{"compound": "K4 P2 Zn1(11-20)", "space_group": "R-3m, No. 166", "system": "8.5 Å thick layer", "method": "MACE-MPA-0 (machine-learned potential)", "surface energy [J/m2]": 0.31}
{"compound": "cubic perovskite CsPbBr3", "method": "PET-OMAD-S (machine-learned potential)", "formation energy [eV/atom]": -1.39}
{"compound": "Bi2 S1 Sb2 Se1 Te4", "space_group": "Cm, No. 8", "method": "r2SCAN+rVV10", "remark": "doubtful: it includes the strain energy of another functional's geometry", "energy of mixing from BiSbSeTe2 and BiSbSTe2 in the Cm structure [meV/atom]": 0.549}
{"compound": "As1 B1 Co2 W2(100)", "space_group": "Pmn2_1, No. 31", "system": "5.1 Å thick layer", "method": "LDA", "density of states within about 0.2 eV of the Fermi level [states/eV per atom]": 0.897}
{"compound": "HfSiO4", "space_group": "P21/c", "system": "(001) surface, 5.0 Å film", "method": "PBE", "ionization potential [eV]": 6.09}
{"compound": "C5 Si4 Sn1", "space_group": "R3m, No. 160", "system": "point defect V_C⁰ (site 4 of 5), 30-atom simulation cell, with respect to the elemental phases", "method": "PBE", "formation energy [eV]": 0.01}
{"compound": "CaYPS", "space_group": "Pmmm", "system": "neutral Y vacancy, under -1.6% of biaxial strain in the (100) plane (on the ordered crystal's own axes), 32-atom cell", "method": "PBEsol", "density of states within about 0.4 eV of the Fermi level [states/eV per atom]": 0.224}
{"compound": "WMo3SSe7", "space_group": "Cm", "system": "sheet, 2 layers", "method": "PBE+D3(BJ)", "calculated smallest direct gap [eV]": 1.367}